Calculated properties

Q: What does HSE06 give for a C atom (bonded to 4 Si at 1.89 to 1.94 Å; 1.9 Å from the defect's centre; 1.3 Å into the 4H-SiC from the interface at the Si face (0001) of 4H-SiC) at a Si dangling bond (backed by three C) (charge 0; spin moment 1 μB; 0.8 Å into the 4H-SiC from the interface at the Si face (0001) of 4H-SiC) in a stack of SiO2 on the polar faces of 4H-SiC (model 2) (remark: one small model of the interface)?
A: The IAO atomic charge of carbon in the electronic ground state is -1.06 e.